Calculated properties

Compound  Symmetry  System  Theory  Result  lab value
ZrBr4  P2/c  -  HSE06@PBE  calculated band gap 4.17 eV  -
rock salt aluminium arsenide  Fm-3m, cubic  -  r²SCAN  bulk modulus 91 GPa  AlAs (F-43m): bulk modulus 75.3 GPa
WMoS2Te2  P-6m2, hexagonal  -  LDA  volume 20.3 Å³ per atom  -
Sr2HfZrO6  P21/c, monoclinic  -  r²SCAN  shortest distance from Zr to its first shell of neighbours 2.094 Å; longest distance from Zr to its first shell of neighbours 2.103 Å  -
La5Si3  P63/mcm, hexagonal  constrained to the La5Ge3 lattice  GGA-PBEsol  density of states within about 0.4 eV of the Fermi level 1.067 states/eV per atom  -
Sn5SbAs6  Cm  on the lattice of Bi5SbAs6  GGA-PBE  density of states within about 0.4 eV of the Fermi level 0.441 states/eV per atom  -
Cd2Hg2SeTe3  Pm, monoclinic  -  LDA  formation energy -0.27 eV per atom  -
KCo2In9  P6/mmm, hexagonal  0.5 GPa  GGA-PBE  density of states within about 0.4 eV of the Fermi level 0.365 states/eV per atom  -